First-principles data

LDA run on Sc5AsTe5 (space group C2/m) (remark: doubtful: it includes the strain energy of another functional's geometry) finished: formation energy from the elements = -1.3 eV atom⁻¹
AM05 run on V3Mo2Sn (space group Cmmm) (remark: doubtful: it includes the strain energy of another functional's geometry) finished: formation energy from the elements = -0.1 eV atom⁻¹